As₂Bi₂InPd₇ (C2/m) by r2SCAN => V/N 19.3 Å3/atom
CrHfLiS₄ (Imma) by r2SCAN => total magnetic moment per atom 0.00 μB per atom
NiCu2Au (Pmmm) by r2SCAN => calculated fundamental gap including spin–orbit effects 0.00 eV
Ba₃LaTe₆Y₂ (C2/m) by r2SCAN+rVV10 => elastic stiffness C11 78.3 GPa, elastic stiffness C12 23.1 GPa, elastic stiffness C13 37.4 GPa, elastic stiffness C22 78.9 GPa, elastic stiffness C23 37.6 GPa, elastic stiffness C33 70.4 GPa